[PBEsol] Al₇P₄Sb₃ (space group R3), -1% (112̄0) biaxial strain (remark: doubtful): average electron effective mass = 0.31 m₀
[PBEsol] Pb₃Sc₄O₉ (space group R3): average electron effective mass = 0.47 m₀
[rev-vdW-DF2] In₃GaSe₃S (space group Cm), -2% (100) biaxial strain: average electron effective mass = 0.11 m₀
[r2SCAN] CClF₃ (space group Cmc2₁), pressure: 3 GPa: average electron effective mass = 2.23 m₀